crystal & case & functional & remark & removal energy (at the easiest site found, with any ligands taken from the surface) [eV] \\
\hline
initially bare Si0.5Ge0.5(100), with buckled dimers (p(2×2)), after adsorbing 0.8 HF per nm² & removal of one surface atom as GeH(g), 1.23 nm² slab cell & rev-vdW-DF2//r²SCAN+rVV10 & not checked against measurements; an upper bound; one random arrangement of the alloy & 4.88 \\